{"compound": "Al(Me-amd)Cl* → AlCl* + Me-amd* on the Al/Ru-terminated RuAl(110) surface", "system": "Me-amd: N,N'-dimethylacetamidinate", "method": "harmonic transition-state theory on rev-vdW-DF2", "remark": "this method missed its lab check on barriers", "200 °C forward rate constant, log10(k/s⁻¹)": 10.1, "300 °C forward rate constant, log10(k/s⁻¹)": 10.3, "400 °C forward rate constant, log10(k/s⁻¹)": 10.4, "log10 of the backward rate constant in site⁻¹ s⁻¹ at 300 °C and unit coverages": 11.1}
{"compound": "reaction RuF* → Ru* + F* on Ru/Si-terminated CsCl-type RuSi(110) precovered with 4.1 F per nm²", "system": "surface cell area 0.97 nm²", "method": "harmonic transition-state theory on optB88-vdW//rev-vdW-DF2", "remark": "the same calculation in rev-vdW-DF2 missed its lab check on clean surfaces' barriers; the surface itself rearranges", "200 °C forward rate constant, log10(k/s⁻¹)": 3.5, "300 °C forward rate constant, log10(k/s⁻¹)": 5.0, "400 °C forward rate constant, log10(k/s⁻¹)": 6.1, "log10 of the backward rate constant in site⁻¹ s⁻¹ at 300 °C and unit coverages": 6.0}
{"compound": "Si3H8(ads) → SiH3SiH2SiH2(ads) + H(ads) over EtCp-precovered (1.9 per nm²) Ni/Si-terminated NiSi(111)", "system": "surface cell area 1.54 nm²", "method": "harmonic transition-state theory on RPBE//rev-vdW-DF2", "remark": "a lower path, on which other bonds change too, may exist; the reactant is unbound in this method, so this means little", "200 °C forward rate constant, log10(k/s⁻¹)": 5.6, "300 °C forward rate constant, log10(k/s⁻¹)": 6.8, "400 °C forward rate constant, log10(k/s⁻¹)": 7.6}
{"compound": "cyclo[C(O)CCH2CHCCCH2CH2]* → cyclo[CCCH2CH2CCCH2CH]* + O* on Ir(100)", "method": "harmonic transition-state theory on r²SCAN+rVV10//rev-vdW-DF2", "remark": "the same calculation in rev-vdW-DF2 missed its lab check on barriers", "200 °C forward rate constant, log10(k/s⁻¹)": -1.8, "300 °C forward rate constant, log10(k/s⁻¹)": 0.9, "400 °C forward rate constant, log10(k/s⁻¹)": 2.7, "log10 of the backward rate constant in site⁻¹ s⁻¹ at 300 °C and unit coverages": 1.8}
{"compound": "elementary step Nb(CH3)3Cl2* → Nb(CH2)(CH3)2Cl2* + H* on the Si termination of NbSi2(10-12) at 7.8 nm⁻² Cl precoverage", "system": "surface cell area 1.53 nm²", "method": "harmonic transition-state theory on r²SCAN+rVV10//rev-vdW-DF2", "remark": "the same calculation in rev-vdW-DF2 missed its lab check on clean surfaces' barriers; the surface itself rearranges; an adsorbed state may be short-lived; the layer has a lower arrangement that the search missed; the layer rearranges into a higher form than its reference, and a lower one may exist; may be too fast, as any rise to the separated fragments isn't counted", "200 °C forward rate constant, log10(k/s⁻¹)": -11.2, "300 °C forward rate constant, log10(k/s⁻¹)": -7.9, "400 °C forward rate constant, log10(k/s⁻¹)": -5.6}
{"compound": "CHCHNCH* → CHCHN* + CH* on Al-terminated NiAl(100)", "method": "harmonic transition-state theory on r²SCAN+rVV10//rev-vdW-DF2", "remark": "the same calculation in rev-vdW-DF2 missed its lab check on barriers", "200 °C forward rate constant, log10(k/s⁻¹)": 6.4, "300 °C forward rate constant, log10(k/s⁻¹)": 7.6, "400 °C forward rate constant, log10(k/s⁻¹)": 8.4, "log10 of the backward rate constant in site⁻¹ s⁻¹ at 300 °C and unit coverages": -3.9}
{"compound": "C2H5* → CH3CH* + H* on Rh(100)", "method": "harmonic transition-state theory on RPBE//rev-vdW-DF2", "200 °C forward rate constant, log10(k/s⁻¹)": 10.6, "300 °C forward rate constant, log10(k/s⁻¹)": 11.0, "400 °C forward rate constant, log10(k/s⁻¹)": 11.4, "log10 of the backward rate constant in site⁻¹ s⁻¹ at 300 °C and unit coverages": 8.0}
{"compound": "reaction NH* → H* + N* on Al/Cu-terminated η2-CuAl(001) (axes b < c < a)", "method": "harmonic transition-state theory on rev-vdW-DF2", "remark": "this method missed its lab check on barriers", "200 °C forward rate constant, log10(k/s⁻¹)": -3.8, "300 °C forward rate constant, log10(k/s⁻¹)": -0.9, "400 °C forward rate constant, log10(k/s⁻¹)": 1.2, "log10 of the backward rate constant in site⁻¹ s⁻¹ at 300 °C and unit coverages": 3.0}
{"compound": "Ru(cyclo-C(CHCH3)CHCHCHCH)* → Ru* + cyclo-C(CHCH3)CHCHCHCH* on Ru(10-11)", "method": "harmonic transition-state theory on r²SCAN+rVV10//rev-vdW-DF2", "remark": "the same calculation in rev-vdW-DF2 missed its lab check on barriers; an adsorbate's ring lies on the surface, and has nearly left its metal", "200 °C forward rate constant, log10(k/s⁻¹)": 10.3, "300 °C forward rate constant, log10(k/s⁻¹)": 10.7, "400 °C forward rate constant, log10(k/s⁻¹)": 11.1}
{"compound": "reaction Mo(cyclo[CCHCHCHCH])* → Mo* + cyclo[CCHCHCHCH]* on Si-terminated hexagonal MoSi2(10-11)", "method": "harmonic transition-state theory on optB88-vdW//rev-vdW-DF2", "remark": "the same calculation in rev-vdW-DF2 missed its lab check on barriers; DFT didn't follow the whole path", "200 °C forward rate constant, log10(k/s⁻¹)": -7.7, "300 °C forward rate constant, log10(k/s⁻¹)": -3.9, "400 °C forward rate constant, log10(k/s⁻¹)": -1.3, "log10 of the backward rate constant in site⁻¹ s⁻¹ at 300 °C and unit coverages": 7.5}
{"compound": "CH2CH* → C2H2* + H* on Al/Cu-terminated θ-CuAl2(101)", "method": "harmonic transition-state theory on optB88-vdW//rev-vdW-DF2", "remark": "the same calculation in rev-vdW-DF2 missed its lab check on barriers", "200 °C forward rate constant, log10(k/s⁻¹)": 1.5, "300 °C forward rate constant, log10(k/s⁻¹)": 3.5, "400 °C forward rate constant, log10(k/s⁻¹)": 4.9, "log10 of the backward rate constant in site⁻¹ s⁻¹ at 300 °C and unit coverages": 4.3}
{"compound": "HCOOH* → COOH* + H* on Mo(110) precovered with 1.7 (CH3)3CN/nm²", "system": "surface cell area 1.75 nm²", "method": "harmonic transition-state theory on RPBE//rev-vdW-DF2", "200 °C forward rate constant, log10(k/s⁻¹)": 12.6, "300 °C forward rate constant, log10(k/s⁻¹)": 12.8, "400 °C forward rate constant, log10(k/s⁻¹)": 12.9, "log10 of the backward rate constant in site⁻¹ s⁻¹ at 300 °C and unit coverages": 5.2}
{"compound": "the reaction cyclo[CCCHCHCHCH]* → CCHCHCHCHC* on Pt(111)", "method": "harmonic transition-state theory on optB88-vdW//rev-vdW-DF2", "remark": "the same calculation in rev-vdW-DF2 missed its lab check on barriers", "200 °C forward rate constant, log10(k/s⁻¹)": -1.2, "300 °C forward rate constant, log10(k/s⁻¹)": 1.4, "400 °C forward rate constant, log10(k/s⁻¹)": 3.1, "log₁₀ of the backward rate constant k_b (s⁻¹) at 300 °C": 0.7}
{"compound": "the reaction CoH(PF3)4* → CoH(PF3)3* + PF3* on Si-terminated CoSi2(111) precovered with 4.0 CH3 per nm²", "system": "1.49 nm² cell", "method": "harmonic transition-state theory on rev-vdW-DF2", "remark": "this method missed its lab check on clean surfaces' barriers; the barrier may be too high, as the path starts above the reactants' lowest state; the layer rearranges into a higher form than its reference, and a lower one may exist; may be too fast, as any rise to the separated fragments isn't counted", "200 °C forward rate constant, log10(k/s⁻¹)": -5.5, "300 °C forward rate constant, log10(k/s⁻¹)": -2.2, "400 °C forward rate constant, log10(k/s⁻¹)": 0.2, "log10 of the reactive sticking coefficient at 300 °C, neglecting site blocking by the layer": -16.0}
{"compound": "the reaction Al(CH3)3* → Al(CH3)2* + CH3* on Al-terminated D023-ZrAl3(110)", "method": "harmonic transition-state theory on optB88-vdW//rev-vdW-DF2", "remark": "the same calculation in rev-vdW-DF2 missed its lab check on barriers; it probably has a faster way to split; further bonds break past the saddle", "200 °C forward rate constant, log10(k/s⁻¹)": 12.6, "300 °C forward rate constant, log10(k/s⁻¹)": 12.6, "400 °C forward rate constant, log10(k/s⁻¹)": 12.7, "log10 of the backward rate constant in site⁻¹ s⁻¹ at 300 °C and unit coverages": 11.6, "base-10 logarithm of the reactive sticking coefficient at 300 °C": 0.0}
{"compound": "reaction HCl* → Cl* + H* on Si-terminated Mo3Si(110) precovered with 11.8 N per nm²", "system": "surface cell area 1.35 nm²", "method": "harmonic transition-state theory on optB88-vdW//rev-vdW-DF2", "remark": "the same calculation in rev-vdW-DF2 missed its lab check on clean surfaces' barriers; the surface itself rearranges; the layer rearranges into a lower form than its reference; an adsorbed state may be short-lived; the layer has a lower arrangement that the search missed; counts from the reactant's rearranged layer; the top may be too high, as its layer is in a higher form than the reactant's; may include a further rebuilding of the surface; the barrier may be far too high, as the top wasn't joined to the reactant; no saddle, as the path falls straight to the products", "200 °C forward rate constant, log10(k/s⁻¹)": 7.6, "300 °C forward rate constant, log10(k/s⁻¹)": 8.5, "400 °C forward rate constant, log10(k/s⁻¹)": 9.1}
{"compound": "Ti(CH3)Cl3(a) → Ti(CH2)Cl3(a) + H(a) on Si-terminated C54-TiSi2(111) with 8.8 atoms/nm² of predeposited Si", "system": "surface cell area 1.36 nm²", "method": "harmonic transition-state theory on r²SCAN+rVV10//rev-vdW-DF2", "remark": "the same calculation in rev-vdW-DF2 missed its lab check on clean surfaces' barriers; only an estimate, as no saddle converged; may be too fast, as any rise to the separated fragments isn't counted", "200 °C forward rate constant, log10(k/s⁻¹)": 2.0, "300 °C forward rate constant, log10(k/s⁻¹)": 3.7, "400 °C forward rate constant, log10(k/s⁻¹)": 4.9, "base-10 logarithm of the reactive sticking coefficient at 300 °C": -9.1}
{"compound": "the reaction Al(CH3)2Cl* → Al(CH3)Cl* + CH3* on Al-terminated γ-TiAl(110) precovered with 17.5 F per nm²", "system": "1.37 nm² cell", "method": "harmonic transition-state theory on optB88-vdW//rev-vdW-DF2", "remark": "the same calculation in rev-vdW-DF2 missed its lab check on clean surfaces' barriers; the surface itself rearranges; the layer has a lower arrangement that the search missed; the barrier may be too high, as the path starts above the reactants' lowest state; the search may have missed a lower arrangement of the layer; may include a further rebuilding of the surface; DFT didn't follow the whole path; may be too fast, as any rise to the separated fragments isn't counted", "200 °C forward rate constant, log10(k/s⁻¹)": -0.8, "300 °C forward rate constant, log10(k/s⁻¹)": 1.6, "400 °C forward rate constant, log10(k/s⁻¹)": 3.3}